{"formula": "O vacancy in the vicinity of the a-In3GaZn2O8/a-Al2O3 interface", "case": "at a depth of 4.2 Å in amorphous Al2O3 from interface 2, 3-fold coordinated by Al, E_F = E_VBM of a-In3GaZn2O8, relative to molecular O2", "xc": "HISS", "remark": "one site in one model; not converged with the cell's size; an unsure charge correction; a lower structure may be missing; not checked against measurements", "formation energy (charge +2) [eV]": -2.45}
{"formula": "tetragonal magnesium fluoride", "case": "P substitutional on Mg (PMg), chemical potentials referenced to the elemental phases", "xc": "HSE06", "remark": "not checked against measurements", "formation energy with Fermi level in mid gap [eV]": 7.58, "most stable charge with Fermi level in mid gap [e]": 1, "formation energy with Fermi level at valence band top (charge +3) [eV]": -4.71, "formation energy with Fermi level at valence band top (charge +1) [eV]": 2.85, "formation energy with Fermi level at valence band top (charge 0) [eV]": 9.23, "formation energy with Fermi level at valence band top (charge -1) [eV]": 16.60}
{"formula": "interstitial Ba atom in fluorinated silicate glass (SiOF) containing 7% F", "case": "q = +1 e, Fermi level in mid-gap, arithmetic mean over the global-minimum sites of the cells", "xc": "r2SCAN", "remark": "not checked against measurements; the glass is a bond-switching model", "solution energy (against bulk Ba) [eV]": -1.40, "solution energy (against a free Ba atom) [eV]": -3.41}
{"formula": "amorphous 1:3:2 indium-gallium-zinc oxide", "case": "Zn atom (bonded to 4 O; 3.60 Å from the defect) at an O vacancy holding two H (charge 0; as two H on metals; the missing O was bonded to 2 Ga and 1 Zn; nearest metals Ga at 1.7 Å, Zn at 2.0 Å, Ga at 2.0 Å, Ga at 3.1 Å and In at 3.4 Å)", "xc": "r2SCAN", "remark": "not checked against measurements; a learned potential made the glass; with the core hole its sign may differ", "initial-state Zn 1s binding-energy shift (relative to its element's mean in the defect-free film) [eV]": -0.43, "initial-state Zn 1s binding-energy shift (relative to the same atom without the defect) [eV]": 0.26}
{"formula": "gas-phase dissociative ionization e⁻ + MoMe(CO)2 → MoMe(CO) + CO⁺ + 2 e⁻", "xc": "PBE0-D3(BJ)//ωB97X-D3(BJ)", "remark": "not checked against measurements", "thermochemical threshold energy at 0 K [eV]": 15.84}
{"formula": "amorphous 2:1:1 indium-gallium-zinc oxide", "case": "O atom (bonded to 1 In and 2 Ga; 2.73 Å from the defect) at interstitial H (charge +1; as a hydroxyl; nearest metals In at 2.6 Å, Ga at 2.6 Å, In at 2.6 Å, Ga at 2.6 Å and In at 2.9 Å)", "xc": "r2SCAN", "remark": "such values missed their lab check; a learned potential made the glass; includes a lasting rearrangement of the glass", "quadrupole coupling C_Q of ¹⁷O [MHz]": 5.22, "field-gradient asymmetry η": 0.59}
{"formula": "pristine Ru(0001)", "case": "RuO4 adsorbed on a full inhibitor layer of trimethylamine (bound by NMe3 → C3H8N* + ½ H2; 3.2 per nm²), less one molecule per cell,, lateral cell area: 1.57 nm²", "xc": "r2SCAN+rVV10", "shortest distance from the molecule's O to the surface's Ru [Å]": 1.92, "height of the precursor's Ru above the undisturbed layer's top heavy atom [Å]": -0.3, "net Bader charge of the adsorbed molecule [e]": -1.98}
{"formula": "gas-phase ligand-exchange reaction MoOCl3 + AlH3 → MoH(O)Cl2 + AlH2Cl", "xc": "PW6B95-D3(BJ)//ωB97X-D3(BJ)", "remark": "not checked against measurements", "reaction enthalpy at 298 K [kJ/mol]": -72.2}
{"formula": "gas-phase decomposition of the Fe(CO)(NO)⁻ anion to NO⁻ and neutral Fe(CO)", "xc": "ωB97M-V//ωB97X-D3(BJ)", "remark": "not checked against measurements; the double hybrid and the other functionals disagree; spin-contaminated; a ground state's spin is unsure", "dissociation energy at 0 K [eV]": 3.41}
{"formula": "bare W(110)", "case": "reaction [CH3O3S]* + HfCp(NMe2)3 → NMe2* + [CH3O3S]Hf(C5H5)(NMe2)2* (HfCp(NMe2)3 = (cyclopentadienyl)tris(dimethylamido)hafnium) at a full inhibitor layer of methanesulfonic acid (bound by MeSO3H → CH3SO3* + ½ H2; 6.1 per nm²), 1.48 nm² cell", "xc": "optB88-vdW//r2SCAN+rVV10", "remark": "not checked against measurements; from a constrained structure, not a true saddle", "transition-state energy (relative to the separated reactants) [eV]": 8.28, "activation barrier (from the adsorbed state) [eV]": 9.30}
{"formula": "gas-phase reaction Y(NEtMe)3 + NH3 → Y(NH2)(NEtMe)2 + HNEtMe", "xc": "ωB97M(2)//PBE0-D3(BJ)", "remark": "not checked against measurements; the saddle lies below the separated products; the reactants first form a complex; the barrier from the reactants' complex may be much higher", "activation enthalpy at 298 K (one step, from separated reactants) [kJ/mol]": -58.9}
{"formula": "the reaction HI* → H* + I* on Al-terminated θ-CuAl2(001) precovered with 10.9 F per nm²", "case": "1.46 nm² cell", "xc": "harmonic transition-state theory on RPBE//rev-vdW-DF2", "remark": "the surface itself rearranges; the layer rearranges into a lower form than its reference; the layer has a lower arrangement that the search missed; counts from the reactant's rearranged layer; the top may be too high, as its layer is in a higher form than the reactant's; the search may have missed a lower arrangement of the layer; may include a further rebuilding of the surface; only an estimate, as no saddle converged; the reactant is unbound in this method, so this means little", "log10 of the forward rate constant in s⁻¹ (200 °C)": 11.3, "log10 of the forward rate constant in s⁻¹ (300 °C)": 11.4, "log10 of the forward rate constant in s⁻¹ (400 °C)": 11.5}
{"formula": "zirconium trialuminide (Al3Zr)", "sg": "Pm-3m, No. 221", "case": "Zr interstitial (Zr_i), most favourable hollow-site position identified, excluding dumbbell configurations", "xc": "PBEsol + dilute-defect thermodynamics", "remark": "not checked against measurements", "effective (Arrhenius) formation energy at 300 °C (stoichiometric crystal) [eV]": 3.54, "effective (Arrhenius) formation energy at 300 °C (0.2 at.% excess Al) [eV]": 4.31, "effective (Arrhenius) formation energy at 300 °C (0.2 at.% excess Zr) [eV]": 2.90}
{"formula": "low-density amorphous structure of InGaZnO4 at 4.75 grams per cubic centimetre", "case": "O atom (bonded to 2 In, 1 Ga and 1 Zn; 3.03 Å from the defect) at an O vacancy holding one H (charge -1; as H on metal; the missing O was bonded to 2 In and 1 Ga; nearest metals Ga at 1.9 Å, In at 2.0 Å, In at 2.2 Å, Zn at 3.3 Å and Zn at 3.4 Å)", "xc": "r2SCAN", "remark": "not checked against measurements; a learned potential made the glass; the structure isn't a minimum in HSE06; metals trap two of the electrons, and in HSE06 such forms are almost never as stable as charge +1; without the cell's charged background, about 0.2 eV higher per unit of positive charge; with the core hole its sign may differ", "initial-state O 1s binding-energy shift (relative to its element's mean in the defect-free film) [eV]": 0.30, "initial-state O 1s binding-energy shift (relative to the same atom without the defect) [eV]": -0.07}
{"formula": "atomic Br adsorbed on Si-terminated C54-TiSi2(111) precovered with 8.8 Br per nm²", "case": "simulation cell of 1.36 nm² in the surface plane", "xc": "optB88-vdW//rev-vdW-DF2", "remark": "the same calculation in rev-vdW-DF2 missed its lab check on clean surfaces; the surface itself rearranges; the layer has a lower arrangement that the search missed; the search may have missed a lower arrangement of the layer; may include a further rebuilding of the surface; the layer is metastable", "adsorption energy (negative if bound) [eV]": -2.66, "change in adsorption energy from the clean surface (positive if weaker) [eV]": 0.18}
{"formula": "polar orthorhombic (Pca21) ZrO2", "case": "coherent (nucleation-free) switching through Pbcm, oxygen shifting across the cation planes, (001) film, +2% biaxial strain", "xc": "r2SCAN+rVV10", "remark": "this method missed its lab check; real films switch at far lower fields", "intrinsic coercive field from the path's steepest slope (forward) [MV/cm]": 13.4, "intrinsic coercive field from the path's steepest slope (backward) [MV/cm]": 13.4}